Calculated properties

According to GGA-PBEsol, Mn<sub>5</sub>Ni<sub>8</sub>Sn<sub>3</sub> (R-3m) has a mean spin polarisation of a current that phonons alone scatter of 92 %, a largest spin polarisation along any direction of a current that phonons alone scatter of 92 %, a size of the mean spin polarisation of a current that phonons alone scatter of 92 % and a phonon-limited resistivity at 300 K along the best direction of 13.55 μΩ cm.

At the Boltzmann equation in r²SCAN level, MoN<sub>4</sub>Sr<sub>3</sub> (C2/c) shows a share of the lattice thermal conductivity that is tunnelling between modes at 300 K by the Boltzmann equation in r2SCAN of 22.00 %, a ratio of the best direction's lattice thermal conductivity to the worst's at 300 K by the Boltzmann equation in r2SCAN of 1.28, a lattice thermal conductivity in its worst direction at 300 K by the Boltzmann equation in r2SCAN of 1.63 W/(m K), a mean width of the phonons, as a share of their frequency, at 300 K by the Boltzmann equation in r2SCAN of 2.80 %, a mean lattice thermal conductivity at 300 K by the Boltzmann equation in r2SCAN of 1.79 W/(m K) and a mean lattice thermal conductivity in r2SCAN at 300 K in grains of 20 nm of 1 W/(m K).

At the r²SCAN level, Ce<sub>4</sub>MgN<sub>5</sub> (I4/m) shows a volume of 16 Å³ per atom.

At the r²SCAN+rVV10 level, Ti2Ni-type Mg<sub>2</sub>Pd shows a volume of 18 Å³ per atom.

At the r²SCAN level, Mg2NiIn8 (P4/mmm) shows a shear modulus of 12 GPa and a Young's modulus of 33 GPa.

According to r²SCAN, for the best-conducting or the mean polarisation, NO<sub>3</sub>Ti<sub>4</sub> (Pm-3m) has an energy of the lowest plasmon for the best-conducting or the mean polarisation of 4.22 eV.

According to r²SCAN+rVV10, BiGaSn (Pnma) has a volume of 27 Å³ per atom.

At the r²SCAN+rVV10 level, Sr2DyMoO6 (P21/c) shows a volume of 14 Å³ per atom.

According to r²SCAN, Ni<sub>3</sub>Pr<sub>2</sub>Si<sub>5</sub> (Ibam) has a formation energy of -0.8 eV per atom.

At the r²SCAN+rVV10 level, Br<sub>6</sub>Rb<sub>2</sub>SbTl (Fm-3m) shows a volume of 40 Å³ per atom.

According to r²SCAN+rVV10, Cd<sub>2</sub>STe (P-4m2) has a bulk modulus of 51 GPa.

At the r²SCANh level, rhombohedral bismuth ferrite shows a largest atomic moment of 3.88 μB, a magnetisation of 0.00 T and a lead of parallel spins over the best other order of -219 meV per magnetic atom. When it is measured, the ordered moment is 3.75 μB (R3c, for Fe). When BiFeO3 (rhombohedral, R3c) is measured, the saturation magnetisation is 0.00616 T (film, weak ferromagnetism, from M-H loop).

According to r²SCAN+U, Co<sub>3</sub>Cu<sub>3</sub>O<sub>12</sub>Te<sub>2</sub> (I2<sub>1</sub>3) has a magnetic moment of 0.1 μB per atom.

At the Boltzmann equation in the hybrid HSE06 level, chromium dioxide (Pnma) shows a share of the lattice thermal conductivity that is tunnelling between modes at 300 K by the Boltzmann equation in HSE06 of 1.44 % and a mean width of the phonons, as a share of their frequency, at 300 K by the Boltzmann equation in HSE06 of 1.16 %.

According to r²SCAN+rVV10, Mg<sub>4</sub>SSe<sub>2</sub>Te (R-3m) has a computed least direct gap of 1.91 eV.

According to r²SCAN, C<sub>4</sub>NiSc<sub>3</sub> (Immm) has a spin polarisation of the current, negative for the minority spin of 0.00 %, a lowest plasma frequency of any direction of 1.62 eV, a highest plasma frequency of any direction of 3.33 eV, a resistivity times mean free path of 28.0 10⁻¹⁶ Ω m², a resistivity times mean free path, along the best axis of 18.9 10⁻¹⁶ Ω m² and a resistivity times mean free path, along the worst axis of 60.2 10⁻¹⁶ Ω m².

According to an optimally tuned hybrid (PBE-based, with a spin-orbit correction), Cu<sub>2</sub>KSe<sub>4</sub>V (Ama2) has a computed excess of the least direct gap over the band gap, by the optimally tuned hybrid of 0.04 eV.

According to HSE, tristrontium aluminate (I4/mmm) has a birefringence at 193 nm on HSE06's bands of 0.048 and a refractive index at 193 nm on HSE06's bands of 2.02.

According to HSE, Bi<sub>2</sub>Pb<sub>3</sub>Po<sub>2</sub>S<sub>4</sub> (R-3m) has a computed least direct gap of 0.66 eV.

According to PBEsol, with HSE06's band energies, tungstenite (tungsten disulfide) (P6<sub>3</sub>/mmc) (carriers: both) has an electron mobility from full matrix elements, along the best axis of 200 cm²/(V s), an electron mobility in the basal plane, where the crystal is tetragonal, trigonal or hexagonal of 200 cm²/(V s), an electron mobility along c, where the crystal is tetragonal, trigonal or hexagonal of 200 cm²/(V s), a weighted electron mobility, the mobility times the density-of-states mass to the power 3/2 of 470 cm²/(V s), a momentum relaxation time of electrons of 63 fs and a size of the Seebeck coefficient with 10¹⁸ electrons per cm³, by that model of 500 μV/K.

At the r²SCAN+rVV10, harmonic level, AgGe<sub>4</sub>Te<sub>5</sub> (I4/mmm) shows a lowest phonon among the waves that double the cell (negative if imaginary) by r2SCAN of -86 cm⁻¹, a highest phonon at Γ without the LO shift by r2SCAN of 128 cm⁻¹, a lowest optical phonon at Γ (negative if imaginary) by r2SCAN of -82 cm⁻¹, a top of the phonon spectrum by r2SCAN of 167 cm⁻¹ and a most imaginary phonon (negative, or 0 if there is none) by r2SCAN of -86 cm⁻¹.

According to r²SCAN, Ca<sub>5</sub>Ir<sub>6</sub>O<sub>18</sub> (Im-3) has a formation energy of -1.6 eV per atom.

According to r²SCAN, Cd<sub>2</sub>SSe (I-42d) has a density of 5.16 g/cm³, an energy above competing phases of 4 meV/atom and a cohesive energy of 2.68 eV/atom.

According to r²SCAN+rVV10, Cu2ZnSiSe3S (P1) has a computed band gap of 1.4 eV.

According to r²SCAN, Mn<sub>2</sub>Te<sub>4</sub>Zn (110) (Fd-3m) has a surface energy of 0.4 J/m².

According to r²SCAN, Pd<sub>3</sub>Se<sub>4</sub>Y (Pm-3n) has a shear modulus of 21 GPa and a Young's modulus of 58 GPa.

At the r²SCAN+rVV10 level, O<sub>2</sub>Ta<sub>3</sub> (Aem2) shows a volume of 14 Å³ per atom.

At the strained cells' levels (r²SCAN, without spin-orbit coupling) level, In3GaN4 (Cm) shows a holes' deformation potential of 1.8 eV.

At the r²SCAN+D4 level, CdSb<sub>2</sub> (P-3m1) shows a bulk modulus of 47 GPa.

At the r²SCAN level, LaTeCl (P4/nmm) shows a magnetic moment of 0.0 μB per atom.

At the r²SCAN+rVV10 level, IrBi2 (Pnnm) shows a bulk modulus of 106 GPa.

According to DD-RSH-CAM with spin-orbit coupling, O<sub>6</sub>Rb<sub>2</sub>TeTi (R3) has a computed excess of the least direct gap over the band gap by DD-RSH-CAM of 0.00 eV.